Calculated properties

tetragonal Be2 Li1 N2 Na1 [I4/mcm]; r2SCAN+rVV10; ΔEf -0.75 eV atom⁻¹
Cs2RbK3Sb2 [P-4m2]; HSE06; computed Eg 1.55 eV
orthorhombic Mg1 Mn3 Te4 [Pmma]; r2SCAN+rVV10; net spin moment 0.00 μB/atom
hexagonal Mg1 Mo1 N2 [P6_3/mmc]; r2SCAN; theoretical density 6.38 g/cm³; E_hull (compound itself excluded from the hull) -228 meV atom⁻¹; crystal binding energy relative to isolated atoms 5.30 eV atom⁻¹